First-principles data

formula	symmetry	case	theory	remark	reduction in lattice thermal conductivity at room temperature [%]	defect-induced thermal resistivity at room temperature [m K/kW]
w-indium mononitride	-	Mo atom occupying an In lattice site (Mo_In), charge +3, no free-carrier scattering, 1e20 defects/cm³, averaged over directions	HSE06 (partly with r2SCAN force constants) + T-matrix and Boltzmann transport	the same calculation in r2SCAN missed its lab check on dopants that give free carriers; the defect's scattering is probably a little low; the change in the bonds probably reaches beyond the atoms calculated; from a small supercell, whose images affect the defect strongly	58	10
rutile tin(IV) oxide	-	Ni interstitial defect (Ni_i), charge +2, 2 unpaired electrons, no free-carrier scattering, 1e20 defects/cm³, averaged over directions	r2SCAN + T-matrix and Boltzmann transport	this method missed its lab check on dopants that give free carriers; the defect's scattering is probably a little low; leaves out scattering by the defect's spin or reorientation	30	9.2
baddeleyite-type hafnium dioxide	-	P atom occupying an O lattice site (P_O), threefold O site, charge -1, P relaxed off the site, no free-carrier scattering, 1e20 defects/cm³, averaged over directions	PBEsol (partly with r2SCAN force constants) + T-matrix and Boltzmann transport	the same calculation in r2SCAN missed its lab check on dopants that give free carriers; the defect's scattering is probably a little low; the host's anharmonic force constants fit less well than usual	23	23
cubic indium monoarsenide	F-43m	Mg interstitial defect (Mg_i), charge +2, no free-carrier scattering, 1e20 defects/cm³	PBEsol (partly with r2SCAN force constants) + T-matrix and Boltzmann transport	the same calculation in r2SCAN missed its lab check on dopants that give free carriers; the defect's scattering is probably a little low; the host's gap nearly or wholly closes in this functional	30	21